[CCSD(T)//ωB97X-D3(BJ)] gas-phase electron-impact dissociative ionization Ir(SiH₃)(CO)₂ + e⁻ → CO⁺ + Ir(SiH₃)(CO) + 2e⁻ (remark: not checked against measurements): thermochemical threshold at 0 K = 15.91 eV
[rev-vdW-DF2 with HSE06 band edges] trigonal lithium metaniobate, Si atom occupying a Li lattice site, atoms exchanged with reservoirs of the pure elements (remark: not checked against measurements): formation energy for EF in the middle of the band gap = -2.51 eV, lowest-formation-energy charge state at midgap = 3 e
[PBE0-D3(BJ)//ωB97X-D3(BJ)] gas-phase dissociative electron attachment e⁻ + styrene → C8H7⁻ (SMILES [CH]=Cc1ccccc1) + H (remark: not checked against measurements): thermochemical threshold at 0 K = 3.48 eV
[DFT-HSE06] ordered In₀.₁₂₅Al₀.₈₇₅N (space group Cm, #8), Cr atom occupying an Al lattice site, ordered alloy, Wyckoff position 4b, coordinated by 4 N at an average distance of 1.89 Å (remark: this method missed its lab check on levels): photoluminescence linewidth at room temperature for recombination of a conduction-band electron with the defect in charge state +1 = 0.68 eV